He trapped at a vacancy of C in WC in P-6m2 was studied in RPBE on rescaled r2SCAN geometries (remark: not checked against measurements), where its common logarithm of the vacancy content per matrix atom that puts half of the He in He–vacancy complexes at 100 °C equals -22.6, its common logarithm of the vacancy content per matrix atom that puts half of the He in He–vacancy complexes at 400 °C equals -13.1 and its common logarithm of the vacancy content per matrix atom that puts half of the He in He–vacancy complexes at 800 °C equals -8.8.
Within r²SCAN, He at a vacancy trap on the W sublattice of tungsten disilicide in I4/mmm, #139 (remark: not checked against measurements) is found to have a common logarithm of the vacancy content per matrix atom that puts half of the He in He–vacancy complexes at 100 °C of -61.3, a common logarithm of the vacancy content per matrix atom that puts half of the He in He–vacancy complexes at 400 °C of -34.2 and a common logarithm of the vacancy content per matrix atom that puts half of the He in He–vacancy complexes at 800 °C of -21.7.
Within r²SCAN, He at a vacancy trap on the Mo sublattice of molybdenum mononitride in Pnma, #62 (remark: not checked against measurements) is found to have a common logarithm of the vacancy content per matrix atom that puts half of the He in He–vacancy complexes at 100 °C of -42.1, a common logarithm of the vacancy content per matrix atom that puts half of the He in He–vacancy complexes at 400 °C of -23.6 and a common logarithm of the vacancy content per matrix atom that puts half of the He in He–vacancy complexes at 800 °C of -15.1.
He at a vacancy trap on the Si sublattice of dinickel silicide in Pnma, #62 was studied in r²SCAN (remark: not checked against measurements), where its common logarithm of the vacancy content per matrix atom that puts half of the He in He–vacancy complexes at 100 °C equals -37.4, its common logarithm of the vacancy content per matrix atom that puts half of the He in He–vacancy complexes at 400 °C equals -21.1 and its common logarithm of the vacancy content per matrix atom that puts half of the He in He–vacancy complexes at 800 °C equals -13.6.